First-principles data

compound  system  functional  remark  zero-point correction to the reaction energy (from the separated reactants to the product) [eV]
adsorbate-free Si(001)-(2×1)  reaction SiH4(g) → SiH3* + H* (dissociative adsorption) at neighbouring atoms of two dimers in one row (bare Si and bare Si), 2.36 nm² cell  r²SCAN+rVV10  a state with two lone dangling bonds may have a lower, spin-polarized form  0.06